DFT results

| formula | symmetry | system | expt. | method | result |
|---|---|---|---|---|---|
| trigonal Re₂Ta₂SeTe₇ | P3m1 | - | - | r²SCAN+rVV10 | cell length a 3.636 Å; lattice constant c 27.12 Å; mass density 9.126 g/cm³; average nearest-neighbor distance ⟨dNN⟩ 2.712 Å; min. Se–1NN distance 2.547 Å; longest Se bond length in the first coordination shell 2.547 Å |
| MnCdCl₄ | - | isolated sheet, uniaxial strain of +1% in the sheet plane, transverse to the shortest primitive vector | - | PBEsol | cell length a 3.703 Å; unit cell dimension b 6.531 Å; average nearest-neighbor distance ⟨dNN⟩ 2.541 Å; thickness excluding van der Waals radii 2.830 Å; min. Cd–1NN distance 2.607 Å; longest Cd bond length in the first coordination shell 2.639 Å |
| rhombohedral SnSi₄Ge₅ | R3m | - | - | PBEsol | cell length a 3.990 Å; lattice constant c 49.10 Å; mass density 4.372 g/cm³; average nearest-neighbor distance ⟨dNN⟩ 2.414 Å; min. Sn–1NN distance 2.541 Å; longest Sn bond length in the first coordination shell 2.635 Å |
| LaPb2TaO6 | C2/m | -1.2% biaxial strain in the (001) plane | - | r2SCAN | cell length a 9.950 Å; unit cell dimension b 5.833 Å; lattice constant c 6.320 Å; mass density 8.930 g/cm³; average nearest-neighbor distance ⟨dNN⟩ 2.120 Å; min. Ta–1NN distance 1.968 Å |
| tetragonal GeBiSbSe₄ | I4̄m2 | - | - | PBEsol | cell length a 5.712 Å; lattice constant c 11.28 Å; mass density 6.490 g/cm³; average nearest-neighbor distance ⟨dNN⟩ 2.798 Å; min. Se–1NN distance 2.731 Å; longest Se bond length in the first coordination shell 2.910 Å |
| trigonal Fe₄NbTi | P3m1 | - | - | PBE | cell length a 4.776 Å; lattice constant c 7.841 Å |
| GeSi3O8 | P2/m | +1% biaxial strain in the (001) plane | - | PBE | cell length a 4.334 Å; unit cell dimension b 2.774 Å; lattice constant c 8.528 Å; mass density 4.614 g/cm³; average nearest-neighbor distance ⟨dNN⟩ 1.812 Å; min. Si–1NN distance 1.792 Å |
| orthorhombic GaInPAs | Pmm2 | - | - | PBEsol | cell length a 4.050 Å; unit cell dimension b 4.077 Å; lattice constant c 5.799 Å; mass density 5.036 g/cm³; average nearest-neighbor distance ⟨dNN⟩ 2.449 Å |
| orthorhombic NbTa₃C₄ | Cmmm | -3% axial strain in the [010] direction | - | PBE | cell length a 6.362 Å; unit cell dimension b 8.680 Å; lattice constant c 3.186 Å; mass density 12.91 g/cm³; average nearest-neighbor distance ⟨dNN⟩ 2.168 Å; min. C–1NN distance 2.164 Å |
| antifluorite Ca₂Si | - | - | Ca2Si (Pnma): density 2.12 g/cm³ (X-ray density) | r2SCAN | cell length a 7.167 Å; mass density 1.953 g/cm³; average nearest-neighbor distance ⟨dNN⟩ 3.104 Å |
| MnFeTiO5 | Cm | - | - | PBEsol | cell length a 9.664 Å; unit cell dimension b 3.707 Å; lattice constant c 9.902 Å; mass density 4.469 g/cm³; average nearest-neighbor distance ⟨dNN⟩ 1.885 Å; conventional unit cell angle β 90.00 deg |
| orthorhombic Zr₂ScKO₆ | Pmm2 | external pressure of 6 GPa | - | PBEsol | cell length a 3.447 Å; unit cell dimension b 7.838 Å; lattice constant c 4.942 Å; mass density 4.508 g/cm³; average nearest-neighbor distance ⟨dNN⟩ 2.054 Å; min. Zr–1NN distance 1.935 Å |
| tetragonal TiHfO₄ | I4̄m2 | (001) biaxial strain, ε = +1.6% | unstrained TiHfO4 (Pbcn): density 7.21 g/cm³ | LDA | cell length a 3.912 Å; lattice constant c 9.746 Å; mass density 6.466 g/cm³; average nearest-neighbor distance ⟨dNN⟩ 1.968 Å; min. O–1NN distance 1.942 Å; longest O bond length in the first coordination shell 2.104 Å |
| RhCo7 | C2/m | - | - | PBEsol | cell length a 8.636 Å; unit cell dimension b 4.984 Å; lattice constant c 4.303 Å; mass density 9.813 g/cm³; average nearest-neighbor distance ⟨dNN⟩ 2.446 Å; conventional unit cell angle β 109.6 deg |
| orthorhombic GaCa₂Sb | Amm2 | - | - | PBEsol | cell length a 4.187 Å; unit cell dimension b 4.577 Å; lattice constant c 11.27 Å; mass density 4.178 g/cm³; average nearest-neighbor distance ⟨dNN⟩ 2.954 Å |
| tetragonal NbPb₂ScO₆ | P4/mmm | - | - | PBEsol | cell length a 4.037 Å; lattice constant c 8.119 Å; mass density 8.134 g/cm³; average nearest-neighbor distance ⟨dNN⟩ 2.133 Å |